Computed values

At the r2SCAN+D3(BJ) level, Sb2S2Te (R-3m) (-1.5% biaxial strain in the (0001) plane) shows a unit cell dimension a of 3.959 angstrom, a unit-cell edge length c of 29.14 angstrom, a D_calc of 5.481 g/cm³, an avg. NN distance rNN of 2.759 angstrom, a min. Sb–1NN distance of 2.670 angstrom and a longest center-to-vertex distance in the Sb coordination polyhedron of 2.670 angstrom.
According to r2SCAN+SOC, V2Si (I4/mcm) (on the lattice of Mo2Si) has an average DOS within approximately ±0.2 eV of the Fermi level of 1.088 states/eV per atom.
According to DFT-r2SCAN, Ta3Mo5 (Fmmm) (on the lattice of W3Mo5) has a ρ(300 K) of 4.7 micro-ohm cm.
At the BEEF-vdW level, YTiBr2Cl4 (P1) shows a formation energy per atom of -1.97 eV/atom.
At the DFT-r2SCAN level, SrAl2C2 (P-3m1) (remark: doubtful) shows a c-axis component of the lattice thermal conductivity tensor at room temperature of 14.66 W m⁻¹ K⁻¹.
At the LAK level, ZrRu3C (Pm-3m) shows a formation energy per atom of -0.40 eV/atom.
According to DFT-HSE06, ScCuSe2 (P-421m) has an elastic stiffness constant C13 of 54.89 GPa, an elastic stiffness constant C33 of 97.35 GPa, an elastic stiffness constant C44 of 42.13 GPa, an isotropic Poisson ratio (VRH) of 0.280, a longitudinal wave speed cL in a polycrystal of 4.692 km/s and a polycrystalline shear wave velocity of 2.595 km/s.
At the r2SCAN+D4 level, Hg3CdSe2Te2 (R3m) shows a formation energy per atom of -0.31 eV/atom.
At the PET-OMat-S (machine-learned potential) level, PdGaIn4 (P4/mmm) shows a formation energy per atom of -0.21 eV/atom.
According to DFT-r2SCAN, KTl2TaSe4 (I-42m) has an average high-frequency dielectric constant of 5.859, a directionally averaged long-wavelength refractive index of 2.421 and a birefringence Δn (ne − no) of -0.306.
At the DFT-r2SCAN level, Ca2LaTaO6 (R-3) (+0.8% biaxial strain in the (0001) plane) shows an out-of-plane strain ε⊥ for the (0001) orientation of -0.575 %.
According to r2SCAN+D3(BJ), NaHClBr (Cm) (-0.75% biaxial strain in the (100) plane) (remark: without LO-TO splitting) has a maximum zone-center phonon frequency (no LO-TO splitting) of 1258 cm^-1.
According to PET-OMat-S (machine-learned potential), K2AlTlI6 (R3) has a K0 of 12 GPa.
At the rigid-ion Morse (force field) level, BaSr2CaO4 (Cmmm) shows a polycrystalline shear wave velocity of 2.866 km/s and a Debye temperature ΘD from the average sound velocity of 370.2 K.
According to r2SCAN+SOC, Ru3Cu (Pmmm) has an average DOS within approximately ±0.2 eV of the Fermi level of 1.037 states/eV per atom and a mean carrier speed at the Fermi energy of 3.678 10⁵ m/s.
At the DFT-HSE06 level, IrPTe (P213) shows a formation energy per atom of -0.70 eV/atom.
According to DFT-r2SCAN, Pb3Sn2CdTe6 (C2/m) has a D_calc of 7.316 g/cm³, an avg. NN distance rNN of 3.147 angstrom, a unit cell dimension a of 19.75 angstrom, a cell parameter along the b axis of 4.533 angstrom, a unit-cell edge length c of 9.070 angstrom and a lattice angle β of the conventional cell of 103.7 deg.
According to PET-OMat-S (machine-learned potential), SrCdAg5 (I-4m2) has an elastic stiffness constant C44 of 12.79 GPa, an isotropic Poisson ratio (VRH) of 0.363, a longitudinal wave speed cL in a polycrystal of 3.197 km/s, a polycrystalline shear wave velocity of 1.483 km/s and a Debye temperature ΘD from the average sound velocity of 178.6 K.
According to GW (G0W0 from r2SCAN), Mg2Cd2Se3Te (Pm) has a calculated band gap Eg of 2.31 eV.
At the PET-OMat-S+D3(BJ) (machine-learned potential) level, BeZnTe2 (P-4m2) shows a κl,avg (300 K) of 20.53 W m⁻¹ K⁻¹, a κ_lat ⊥ c at room temperature of 21.79 W m⁻¹ K⁻¹, a c-axis component of the lattice thermal conductivity tensor at room temperature of 18.02 W m⁻¹ K⁻¹ and an isotopically pure lattice thermal conductivity κ_pure at room temperature, averaged over x, y and z of 22.19 W m⁻¹ K⁻¹.
At the HSEsol level, TiZn2Si (P4/mmm) (+2% biaxial strain in the (001) plane) shows an average DOS within approximately ±0.2 eV of the Fermi level of 0.204 states/eV per atom, a mean carrier speed at the Fermi energy of 8.675 10⁵ m/s, a strain energy of 10.42 meV atom⁻¹ and a mean in-plane normal stress in the tension-positive convention of 5.698 GPa.
According to DFT-HSE06, Li3NbO4 (I4/mmm) (at 9 GPa) has a calculated direct band gap of 2.727 eV.
At the DFT-PBEsol level, Sr2SnTe3 (Immm) shows a K0 of 39 GPa.
According to DFT-r2SCAN, CaAgGa2Si (Imm2) (on the lattice of CaCuGa2Si) has an average DOS within approximately ±0.2 eV of the Fermi level of 0.185 states/eV per atom, a direction-averaged Drude plasma frequency of 4.901 eV and a mean ρ0 × λ over crystal directions of 20.05 10⁻¹⁶ Ω m².